When a sheet of AuTlBr4 (C2/m) (3 layers) is calculated with LDA, the EA is 5.91 eV.